Computed values

We ran HSE on a N-for-O substitution next to a N-for-O substitution in hexagonal lanthanum sesquioxide in P-3m1 (charge +3, spin 1/2, on the O site with 4 La at a mean 2.39 Å and the O site with 4 La at a mean 2.39 Å, about Ci symmetry, nucleus: O with 4 La at 2.37 to 2.45 Å, 2.86 Å from the atom with the most spin, mean of 2 alike) and found that its smallest-magnitude principal value of the ¹⁷O hyperfine tensor is -1.09 MHz, its ¹⁷O A-tensor eigenvalue of intermediate magnitude is -1.27 MHz, its ¹⁷O HFC principal value A_ii (greatest in magnitude) is -6.68 MHz and its core correction A_1c to the ¹⁷O Fermi-contact hyperfine coupling is 1.33 MHz. We ran r²SCAN on an In atom (bonded to 5 O; 3.22 Å from the defect) at interstitial H (charge -1; as H on metal; nearest metals In at 1.9 Å, In at 2.0 Å, In at 2.8 Å, Zn at 3.0 Å and In at 3.2 Å) in amorphous In-Zn oxide (In:Zn = 5:1) (remark: not checked against measurements; a learned potential made the glass; usually not the lowest form at this charge; includes a lasting rearrangement of the glass; without the cell's charged background, about 0.2 eV higher per unit of positive charge; with the core hole its sign may differ) and found that its initial-state chemical shift of the In 1s binding energy from its mean in the defect-free film is 0.20 eV and its initial-state In 1s core-level binding energy shift relative to the same atom in the defect-free structure is -0.01 eV.